Relaxed structures from a DFT study of InMe3 adsorbed on Cu(100), with half a layer of Cl in fourfold hollows (c(2×2))

They can include metastable forms and reference structures, such as a clean host or a free molecule. Learned potentials proposed many of the starting structures, and made any amorphous part.

A slab (C3Cl8Cu64H9In), relaxed in r2SCAN+rVV10 with the first 32 atoms held:
85
Lattice="10.07 0 0 0 10.07 0 0 0 28" pbc="T T F"
Cu 1.259 1.259 5
Cu 3.776 1.259 5
Cu 6.294 1.259 5
Cu 8.811 1.259 5
Cu 1.259 3.776 5
Cu 3.776 3.776 5
Cu 6.294 3.776 5
Cu 8.811 3.776 5
Cu 1.259 6.294 5
Cu 3.776 6.294 5
Cu 6.294 6.294 5
Cu 8.811 6.294 5
Cu 1.259 8.811 5
Cu 3.776 8.811 5
Cu 6.294 8.811 5
Cu 8.811 8.811 5
Cu 0 0 6.78
Cu 2.518 0 6.78
Cu 5.035 0 6.78
Cu 7.553 0 6.78
Cu 0 2.518 6.78
Cu 2.518 2.518 6.78
Cu 5.035 2.518 6.78
Cu 7.553 2.518 6.78
Cu 0 5.035 6.78
Cu 2.518 5.035 6.78
Cu 5.035 5.035 6.78
Cu 7.553 5.035 6.78
Cu 0 7.553 6.78
Cu 2.518 7.553 6.78
Cu 5.035 7.553 6.78
Cu 7.553 7.553 6.78
Cu 1.258 1.259 8.585
Cu 3.777 1.259 8.57
Cu 6.294 1.259 8.585
Cu 8.811 1.259 8.57
Cu 1.26 3.776 8.569
Cu 3.775 3.775 8.583
Cu 6.294 3.775 8.568
Cu 8.814 3.774 8.581
Cu 1.26 6.294 8.583
Cu 3.776 6.294 8.568
Cu 6.295 6.294 8.585
Cu 8.812 6.294 8.567
Cu 1.26 8.812 8.569
Cu 3.775 8.813 8.583
Cu 6.294 8.813 8.568
Cu 8.814 8.814 8.581
Cu -0.001 0 10.368
Cu 2.518 0 10.368
Cu 5.036 0.001 10.37
Cu 7.551 0.002 10.369
Cu -0.001 2.518 10.368
Cu 2.518 2.518 10.368
Cu 5.036 2.517 10.37
Cu 7.551 2.516 10.369
Cu 0.001 5.035 10.365
Cu 2.518 5.035 10.369
Cu 5.033 5.032 10.36
Cu 7.556 5.032 10.357
Cu 0.001 7.553 10.365
Cu 2.518 7.553 10.369
Cu 5.033 7.556 10.36
Cu 7.556 7.556 10.357
Cl 1.258 1.259 12.017
Cl 6.295 1.259 12.021
Cl 3.782 3.776 12.02
Cl 8.807 3.782 12.011
Cl 1.25 6.294 12.009
Cl 6.279 6.294 12.027
Cl 3.782 8.812 12.02
Cl 8.808 8.806 12.011
H 6.294 8.859 14.239
H 6.297 3.741 14.254
H 3.026 5.41 14.467
H 3.023 7.188 14.474
H 7.731 4.532 14.936
In 5.604 6.302 14.947
H 7.726 8.079 14.939
C 6.655 4.401 15.048
C 3.429 6.298 14.956
C 6.649 8.207 15.041
H 6.461 3.907 16.002
H 3.087 6.293 15.994
H 6.445 8.708 15.989

A slab (C3Cl8Cu64H9In), relaxed in r2SCAN+rVV10 with the first 32 atoms held:
85
Lattice="10.07 0 0 0 10.07 0 0 0 28" pbc="T T F"
Cu 1.259 1.259 5
Cu 3.776 1.259 5
Cu 6.294 1.259 5
Cu 8.811 1.259 5
Cu 1.259 3.776 5
Cu 3.776 3.776 5
Cu 6.294 3.776 5
Cu 8.811 3.776 5
Cu 1.259 6.294 5
Cu 3.776 6.294 5
Cu 6.294 6.294 5
Cu 8.811 6.294 5
Cu 1.259 8.811 5
Cu 3.776 8.811 5
Cu 6.294 8.811 5
Cu 8.811 8.811 5
Cu 0 0 6.78
Cu 2.518 0 6.78
Cu 5.035 0 6.78
Cu 7.553 0 6.78
Cu 0 2.518 6.78
Cu 2.518 2.518 6.78
Cu 5.035 2.518 6.78
Cu 7.553 2.518 6.78
Cu 0 5.035 6.78
Cu 2.518 5.035 6.78
Cu 5.035 5.035 6.78
Cu 7.553 5.035 6.78
Cu 0 7.553 6.78
Cu 2.518 7.553 6.78
Cu 5.035 7.553 6.78
Cu 7.553 7.553 6.78
Cu 1.259 1.259 8.585
Cu 3.777 1.258 8.57
Cu 6.294 1.258 8.584
Cu 8.811 1.258 8.569
Cu 1.26 3.776 8.569
Cu 3.774 3.775 8.582
Cu 6.293 3.776 8.567
Cu 8.814 3.774 8.58
Cu 1.26 6.294 8.583
Cu 3.776 6.295 8.569
Cu 6.293 6.294 8.586
Cu 8.812 6.294 8.566
Cu 1.26 8.812 8.569
Cu 3.775 8.813 8.584
Cu 6.293 8.813 8.569
Cu 8.813 8.814 8.582
Cu 0 0 10.368
Cu 2.518 -0.001 10.369
Cu 5.036 0.001 10.37
Cu 7.551 0.001 10.37
Cu 0 2.518 10.367
Cu 2.518 2.518 10.369
Cu 5.035 2.518 10.367
Cu 7.553 2.517 10.366
Cu 0.001 5.035 10.364
Cu 2.517 5.036 10.37
Cu 5.032 5.033 10.36
Cu 7.557 5.031 10.356
Cu 0 7.553 10.365
Cu 2.518 7.552 10.37
Cu 5.033 7.555 10.363
Cu 7.555 7.556 10.359
Cl 1.261 1.258 12.017
Cl 6.293 1.27 12.017
Cl 3.782 3.78 12.015
Cl 8.811 3.776 12.009
Cl 1.241 6.294 12.012
Cl 6.299 6.292 12.029
Cl 3.78 8.808 12.022
Cl 8.808 8.808 12.013
H 3.45 6.336 13.856
H 6.246 9.111 13.979
H 7.034 4.075 14.737
H 8.349 5.263 14.869
C 3.801 6.142 14.872
C 6.546 8.667 14.93
In 5.929 6.582 14.975
H 7.625 8.777 15.041
H 3.586 5.101 15.116
C 7.367 4.978 15.251
H 3.237 6.791 15.545
H 6.051 9.228 15.725
H 7.47 4.742 16.312

A slab (C3Cl8Cu64H9In), relaxed in r2SCAN+rVV10 with the first 32 atoms held:
85
Lattice="10.07 0 0 0 10.07 0 0 0 28" pbc="T T F"
Cu 1.259 1.259 5
Cu 3.776 1.259 5
Cu 6.294 1.259 5
Cu 8.811 1.259 5
Cu 1.259 3.776 5
Cu 3.776 3.776 5
Cu 6.294 3.776 5
Cu 8.811 3.776 5
Cu 1.259 6.294 5
Cu 3.776 6.294 5
Cu 6.294 6.294 5
Cu 8.811 6.294 5
Cu 1.259 8.811 5
Cu 3.776 8.811 5
Cu 6.294 8.811 5
Cu 8.811 8.811 5
Cu 0 0 6.78
Cu 2.518 0 6.78
Cu 5.035 0 6.78
Cu 7.553 0 6.78
Cu 0 2.518 6.78
Cu 2.518 2.518 6.78
Cu 5.035 2.518 6.78
Cu 7.553 2.518 6.78
Cu 0 5.035 6.78
Cu 2.518 5.035 6.78
Cu 5.035 5.035 6.78
Cu 7.553 5.035 6.78
Cu 0 7.553 6.78
Cu 2.518 7.553 6.78
Cu 5.035 7.553 6.78
Cu 7.553 7.553 6.78
Cu 1.26 1.259 8.585
Cu 3.777 1.259 8.57
Cu 6.294 1.26 8.584
Cu 8.812 1.259 8.569
Cu 1.258 3.776 8.569
Cu 3.775 3.774 8.581
Cu 6.294 3.775 8.568
Cu 8.813 3.775 8.583
Cu 1.258 6.294 8.583
Cu 3.776 6.294 8.567
Cu 6.293 6.294 8.585
Cu 8.813 6.294 8.568
Cu 1.258 8.812 8.569
Cu 3.774 8.815 8.581
Cu 6.294 8.813 8.567
Cu 8.813 8.813 8.583
Cu 0 0 10.368
Cu 2.519 -0.001 10.369
Cu 5.036 0.002 10.368
Cu 7.552 0.002 10.368
Cu 0 2.518 10.368
Cu 2.519 2.518 10.368
Cu 5.037 2.517 10.37
Cu 7.552 2.517 10.37
Cu 0 5.035 10.369
Cu 2.518 5.035 10.365
Cu 5.033 5.032 10.358
Cu 7.555 5.032 10.36
Cu 0 7.553 10.369
Cu 2.518 7.553 10.365
Cu 5.032 7.557 10.356
Cu 7.555 7.556 10.358
Cl 1.261 1.258 12.017
Cl 6.293 1.254 12.019
Cl 3.779 3.784 12.011
Cl 8.81 3.776 12.019
Cl 1.267 6.295 12.009
Cl 6.311 6.293 12.027
Cl 3.783 8.805 12.012
Cl 8.804 8.813 12.017
H 6.333 3.614 14.02
H 9.478 7.145 14.408
H 9.605 5.376 14.521
H 6.16 8.689 14.46
C 6.065 4.131 14.945
In 6.966 6.11 14.942
C 9.136 6.262 14.949
H 4.733 7.738 14.922
H 4.978 4.174 15.017
C 5.784 7.924 15.143
H 6.45 3.537 15.776
H 9.473 6.356 15.985
H 5.859 8.318 16.158

A slab (C3Cl8Cu64H9In), relaxed in r2SCAN+rVV10 with the first 32 atoms held:
85
Lattice="10.07 0 0 0 10.07 0 0 0 28" pbc="T T F"
Cu 1.259 1.259 5
Cu 3.776 1.259 5
Cu 6.294 1.259 5
Cu 8.811 1.259 5
Cu 1.259 3.776 5
Cu 3.776 3.776 5
Cu 6.294 3.776 5
Cu 8.811 3.776 5
Cu 1.259 6.294 5
Cu 3.776 6.294 5
Cu 6.294 6.294 5
Cu 8.811 6.294 5
Cu 1.259 8.811 5
Cu 3.776 8.811 5
Cu 6.294 8.811 5
Cu 8.811 8.811 5
Cu 0 0 6.78
Cu 2.518 0 6.78
Cu 5.035 0 6.78
Cu 7.553 0 6.78
Cu 0 2.518 6.78
Cu 2.518 2.518 6.78
Cu 5.035 2.518 6.78
Cu 7.553 2.518 6.78
Cu 0 5.035 6.78
Cu 2.518 5.035 6.78
Cu 5.035 5.035 6.78
Cu 7.553 5.035 6.78
Cu 0 7.553 6.78
Cu 2.518 7.553 6.78
Cu 5.035 7.553 6.78
Cu 7.553 7.553 6.78
Cu 1.259 1.259 8.584
Cu 3.776 1.259 8.57
Cu 6.293 1.259 8.584
Cu 8.811 1.26 8.569
Cu 1.26 3.776 8.569
Cu 3.775 3.775 8.584
Cu 6.293 3.775 8.568
Cu 8.813 3.774 8.581
Cu 1.26 6.294 8.582
Cu 3.775 6.294 8.569
Cu 6.293 6.294 8.586
Cu 8.811 6.294 8.566
Cu 1.26 8.812 8.569
Cu 3.775 8.813 8.583
Cu 6.293 8.813 8.567
Cu 8.813 8.814 8.58
Cu 0 0.001 10.367
Cu 2.518 0 10.368
Cu 5.035 0.001 10.369
Cu 7.552 0.002 10.367
Cu -0.001 2.518 10.367
Cu 2.518 2.519 10.368
Cu 5.035 2.518 10.37
Cu 7.551 2.516 10.368
Cu -0.001 5.035 10.363
Cu 2.517 5.036 10.369
Cu 5.032 5.033 10.362
Cu 7.554 5.031 10.358
Cu -0.001 7.554 10.362
Cu 2.517 7.552 10.369
Cu 5.032 7.555 10.361
Cu 7.555 7.557 10.357
Cl 1.262 1.26 12.016
Cl 6.291 1.253 12.019
Cl 3.78 3.782 12.021
Cl 8.807 3.778 12.011
Cl 1.234 6.294 12.007
Cl 6.299 6.298 12.031
Cl 3.782 8.808 12.018
Cl 8.81 8.814 12.009
H 3.39 6.26 13.811
H 6.284 3.587 14.145
H 6.795 8.706 14.532
C 3.698 6.419 14.846
C 6.648 4.141 15.014
H 7.738 4.13 15.006
In 5.854 6.165 14.977
H 8.166 7.686 15.016
H 3.385 7.419 15.145
C 7.119 7.916 15.212
H 3.179 5.681 15.461
H 6.3 3.619 15.908
H 7.033 8.302 16.231

The free adsorbate (C3H9In), relaxed in r2SCAN+rVV10:
13
C3H9In
In 0.026 0 -0.022
C 1.086 -1.891 0.009
H 0.797 -2.496 -0.852
H 0.813 -2.449 0.906
H 2.167 -1.755 -0.001
C 1.08 1.895 0
H 2.161 1.763 -0.009
H 0.804 2.458 0.894
H 0.79 2.495 -0.865
C -2.143 -0.004 -0.029
H -2.544 0.887 -0.51
H -2.539 -0.889 -0.526
H -2.5 -0.014 1.004

A slab (C3Cl8Cu64H9In), relaxed in rev-vdW-DF2 with the first 32 atoms held:
85
Lattice="10.204 0 0 0 10.204 0 0 0 28.3724" pbc="T T F"
Cu 1.276 1.276 5.066
Cu 3.826 1.276 5.066
Cu 6.378 1.276 5.066
Cu 8.928 1.276 5.066
Cu 1.276 3.826 5.066
Cu 3.826 3.826 5.066
Cu 6.378 3.826 5.066
Cu 8.928 3.826 5.066
Cu 1.276 6.378 5.066
Cu 3.826 6.378 5.066
Cu 6.378 6.378 5.066
Cu 8.928 6.378 5.066
Cu 1.276 8.928 5.066
Cu 3.826 8.928 5.066
Cu 6.378 8.928 5.066
Cu 8.928 8.928 5.066
Cu 0 0 6.87
Cu 2.551 0 6.87
Cu 5.102 0 6.87
Cu 7.653 0 6.87
Cu 0 2.551 6.87
Cu 2.551 2.551 6.87
Cu 5.102 2.551 6.87
Cu 7.653 2.551 6.87
Cu 0 5.102 6.87
Cu 2.551 5.102 6.87
Cu 5.102 5.102 6.87
Cu 7.653 5.102 6.87
Cu 0 7.653 6.87
Cu 2.551 7.653 6.87
Cu 5.102 7.653 6.87
Cu 7.653 7.653 6.87
Cu 1.275 1.276 8.694
Cu 3.827 1.276 8.68
Cu 6.377 1.276 8.695
Cu 8.928 1.276 8.681
Cu 1.276 3.826 8.68
Cu 3.825 3.825 8.693
Cu 6.377 3.825 8.678
Cu 8.931 3.824 8.691
Cu 1.276 6.378 8.693
Cu 3.825 6.378 8.679
Cu 6.378 6.378 8.695
Cu 8.929 6.378 8.677
Cu 1.276 8.929 8.68
Cu 3.825 8.93 8.693
Cu 6.377 8.93 8.678
Cu 8.931 8.932 8.691
Cu 2.551 0 10.495
Cu 5.103 0.001 10.496
Cu 7.652 0.001 10.496
Cu 10.203 -0.001 10.496
Cu 5.103 2.55 10.497
Cu 7.651 2.55 10.497
Cu -0.001 2.551 10.495
Cu 2.55 2.55 10.495
Cu 0 5.102 10.492
Cu 2.551 5.102 10.496
Cu 5.099 5.099 10.487
Cu 7.656 5.098 10.485
Cu 0.001 7.653 10.492
Cu 2.551 7.653 10.496
Cu 5.1 7.656 10.487
Cu 7.656 7.657 10.484
Cl 1.271 1.273 12.16
Cl 6.378 1.273 12.164
Cl 3.825 3.82 12.16
Cl 8.926 3.833 12.153
Cl 1.264 6.378 12.152
Cl 6.357 6.372 12.17
Cl 3.831 8.932 12.161
Cl 8.922 8.92 12.155
H 6.269 3.668 14.417
H 3.158 7.223 14.589
H 6.401 8.876 14.602
H 3.089 5.434 14.691
H 7.768 4.402 15.067
C 3.512 6.342 15.139
H 7.883 7.983 15.071
C 6.684 4.307 15.209
In 5.702 6.263 15.161
C 6.821 8.14 15.303
H 6.493 3.818 16.175
H 3.152 6.417 16.176
H 6.738 8.55 16.319

A slab (C3Cl8Cu64H9In), relaxed in vdW-DF2 with the first 32 atoms held:
85
Lattice="10.6168 0 0 0 10.6168 0 0 0 29.5204" pbc="T T F"
Cu 1.327 1.327 5.272
Cu 3.981 1.327 5.272
Cu 6.636 1.327 5.272
Cu 9.289 1.327 5.272
Cu 1.327 3.981 5.272
Cu 3.981 3.981 5.272
Cu 6.636 3.981 5.272
Cu 9.289 3.981 5.272
Cu 1.327 6.636 5.272
Cu 3.981 6.636 5.272
Cu 6.636 6.636 5.272
Cu 9.289 6.636 5.272
Cu 1.327 9.289 5.272
Cu 3.981 9.289 5.272
Cu 6.636 9.289 5.272
Cu 9.289 9.289 5.272
Cu 0 0 7.148
Cu 2.655 0 7.148
Cu 5.308 0 7.148
Cu 7.963 0 7.148
Cu 0 2.655 7.148
Cu 2.655 2.655 7.148
Cu 5.308 2.655 7.148
Cu 7.963 2.655 7.148
Cu 0 5.308 7.148
Cu 2.655 5.308 7.148
Cu 5.308 5.308 7.148
Cu 7.963 5.308 7.148
Cu 0 7.963 7.148
Cu 2.655 7.963 7.148
Cu 5.308 7.963 7.148
Cu 7.963 7.963 7.148
Cu 1.351 1.327 9.044
Cu 3.961 1.327 9.044
Cu 6.656 1.327 9.041
Cu 9.27 1.327 9.04
Cu 1.306 3.979 9.04
Cu 4 3.975 9.037
Cu 6.617 3.977 9.038
Cu 9.312 3.98 9.04
Cu 1.345 6.636 9.037
Cu 3.959 6.636 9.036
Cu 6.658 6.636 9.039
Cu 9.268 6.636 9.039
Cu 1.306 9.292 9.04
Cu 4 9.297 9.037
Cu 6.617 9.294 9.038
Cu 9.312 9.292 9.04
Cu 2.655 0.04 10.905
Cu 7.964 0.045 10.899
Cu 2.655 2.615 10.905
Cu 7.964 2.61 10.898
Cu 0 2.698 10.9
Cu 5.31 2.692 10.904
Cu -0.001 5.264 10.895
Cu 5.3 5.261 10.873
Cu 7.961 5.348 10.896
Cu 2.651 5.353 10.89
Cu 2.651 7.919 10.89
Cu 7.961 7.923 10.896
Cu -0.001 8.007 10.895
Cu 5.3 8.01 10.873
Cu 0 10.574 10.9
Cu 5.31 10.579 10.904
Cl 0.058 1.327 12.777
Cl 5.319 1.328 12.79
Cl 2.701 4.005 12.786
Cl 7.984 3.975 12.779
Cl 5.403 6.635 12.787
Cl 10.609 6.636 12.772
Cl 2.704 9.268 12.786
Cl 7.983 9.297 12.779
H 4.956 3.931 15.141
H 1.972 5.721 15.211
H 1.978 7.523 15.18
H 4.967 9.319 15.157
H 6.539 4.622 15.598
H 6.548 8.616 15.603
C 2.302 6.63 15.708
In 4.594 6.624 15.71
C 5.48 4.574 15.848
C 5.491 8.668 15.857
H 1.989 6.65 16.751
H 5.348 4.193 16.86
H 5.365 9.043 16.873

A slab (Cl8Cu64), relaxed in vdW-DF2 with the first 32 atoms held:
72
Lattice="10.6168 0 0 0 10.6168 0 0 0 29.5204" pbc="T T F"
Cu 1.327 1.327 5.272
Cu 3.981 1.327 5.272
Cu 6.636 1.327 5.272
Cu 9.289 1.327 5.272
Cu 1.327 3.981 5.272
Cu 3.981 3.981 5.272
Cu 6.636 3.981 5.272
Cu 9.289 3.981 5.272
Cu 1.327 6.636 5.272
Cu 3.981 6.636 5.272
Cu 6.636 6.636 5.272
Cu 9.289 6.636 5.272
Cu 1.327 9.289 5.272
Cu 3.981 9.289 5.272
Cu 6.636 9.289 5.272
Cu 9.289 9.289 5.272
Cu 0 0 7.148
Cu 2.655 0 7.148
Cu 5.308 0 7.148
Cu 7.963 0 7.148
Cu 0 2.655 7.148
Cu 2.655 2.655 7.148
Cu 5.308 2.655 7.148
Cu 7.963 2.655 7.148
Cu 0 5.308 7.148
Cu 2.655 5.308 7.148
Cu 5.308 5.308 7.148
Cu 7.963 5.308 7.148
Cu 0 7.963 7.148
Cu 2.655 7.963 7.148
Cu 5.308 7.963 7.148
Cu 7.963 7.963 7.148
Cu 1.347 1.327 9.039
Cu 3.959 1.327 9.04
Cu 6.654 1.327 9.038
Cu 9.268 1.327 9.039
Cu 1.305 3.981 9.04
Cu 4 3.981 9.039
Cu 6.614 3.982 9.039
Cu 9.309 3.982 9.039
Cu 1.346 6.636 9.038
Cu 3.96 6.636 9.039
Cu 6.655 6.636 9.039
Cu 9.267 6.636 9.04
Cu 1.305 9.29 9.04
Cu 4 9.29 9.039
Cu 6.614 9.29 9.039
Cu 9.309 9.29 9.039
Cu 2.655 0.044 10.899
Cu 7.963 0.045 10.896
Cu 2.655 2.611 10.899
Cu 7.963 2.61 10.896
Cu 0 2.698 10.897
Cu 5.309 2.699 10.897
Cu 0.001 5.265 10.897
Cu 5.308 5.265 10.897
Cu 2.654 5.353 10.895
Cu 7.963 5.352 10.899
Cu 2.654 7.918 10.895
Cu 7.963 7.92 10.899
Cu 0.001 8.007 10.897
Cu 5.308 8.007 10.897
Cu 0 10.573 10.897
Cu 5.309 10.573 10.897
Cl 5.232 1.327 12.767
Cl 10.557 1.327 12.768
Cl 2.585 3.987 12.767
Cl 7.893 3.976 12.767
Cl 5.248 6.636 12.767
Cl 10.538 6.636 12.766
Cl 2.585 9.285 12.767
Cl 7.893 9.295 12.767
